At the r2SCAN level, the (10-11) surface plane of hexagonal Zr5As3O [P63/mcm] shows a work function φ of 3.5 eV. At the r2SCAN level, the (100) surface plane of antiperovskite Ca3SnO shows a work function φ of 1.8 eV. According to r2SCAN, the (011) surface plane of orthorhombic V3GaC [Cmcm] has a work function φ of 4.2 eV. According to r2SCAN, the (210) surface plane of tetragonal TiTaN2 [P4/mmm] has a work function φ of 3.0 eV. According to r2SCAN, the (31-1) surface plane of monoclinic Ti6Ru6OsAl [C2/m] has a work function φ of 3.8 eV. According to r2SCAN, the (116) surface of ScTiGa4 [I-4m2] has a work function φ of 4.2 eV. According to r2SCAN, the (10-11) surface plane of rhombohedral CoNi [R-3m] has a work function φ of 4.7 eV. According to r2SCAN, the (001) surface plane of tetragonal LaRu2Ge2 [I4/mmm] has a work function φ of 2.2 eV. At the r2SCAN level, the (111) surface of ZrZnAl2 [P4/mmm] shows a work function φ of 4.4 eV. At the r2SCAN level, the (120) surface plane of orthorhombic ordered Ni2Sn0.5Ge0.5 [Pmn21] (treated as non-magnetic) shows a work function φ of 4.7 eV. At the r2SCAN level, the (0001) surface plane of rhombohedral Ta3CuC2S2 [R-3m] shows a work function φ of 3.5 eV. At the r2SCAN level, the (111) surface of YHf2Au7 [P4/mmm] shows a work function φ of 4.2 eV. At the r2SCAN level, the (101) surface plane of tetragonal VAl14 [P42/mnm] shows a work function φ of 4.1 eV. According to PBEsol, the (01-18) surface plane of rhombohedral ordered Hf0.25Ti0.75C [R-3m] has a work function φ of 4.5 eV. At the r2SCAN level, the (12-38) surface plane of rhombohedral Ti2Mo4CoAl [R-3m] shows a work function φ of 4.0 eV. According to r²SCAN+D4, the (0001) surface plane of rhombohedral Sb9Te [R-3m] has a work function φ of 5.3 eV.